Within r2SCAN meta-GGA, NiRh2Ir (I4/mmm) is found to have an incompressibility of 282 GPa.